Simulation summary

Calculations on low-temperature monoclinic barium bismuth oxide (space group P21/c) with DFT-r2SCAN yield a calculated smallest direct gap of 1.242 eV.

Calculations on PbHSeBr (space group P63mc) with DFT-HSE06 yield a calculated smallest direct gap of 3.492 eV.

With r2SCAN+rVV10, we obtain for ordered Sn0.625Ge0.375O (space group P4mm) (P4mm atomic arrangement with 33% mixed pairs) a calculated smallest direct gap of 0.932 eV.

With DFT (LDA), we obtain for ZrGeO4 (zirconium orthogermanate) (space group R-3m) a calculated smallest direct gap of 2.000 eV.